Calculated properties

Calculations on Mg on Hf's site next to interstitial Cu in monoclinic HfO2 (P21/c) (charge -1, atom: Cu with 5 O at 2.04 to 2.16 Å, 1 Mg at 2.41 Å and 1 Hf at 2.70 Å, part of the defect) with r²SCAN ΔSCF (remark: such values missed their lab check, which had only other elements) yield a Cu 2p XPS chemical shift vs. Cu on the Hf site (q = -3) of 1.87 eV, an initial-state contribution to the Cu 2p core-level shift relative to substitutional Cu on the Hf site in charge state -3 of 1.96 eV and a core-hole screening contribution to the Cu 2p binding-energy shift with respect to substitutional Cu_Hf with charge -3 of -0.09 eV.